DFT results

Sc6InAlN8 in R3m | SCAN (remark: doubtful: it includes the strain energy of another functional's geometry) | formation energy -1.80 eV atom⁻¹
Ru$_{4}$Ca$_{3}$SrP$_{4}$ in I4mm | r2SCAN+SOC (remark: doubtful: it includes the strain energy of another functional's geometry) | formation energy -0.93 eV atom⁻¹
HgSnS$_{2}$ in P3m1 | GGA-PBEsol | formation energy -0.27 eV atom⁻¹
ZrHf$_{4}$ in I4/m | rev-vdW-DF2 | formation energy 0.06 eV atom⁻¹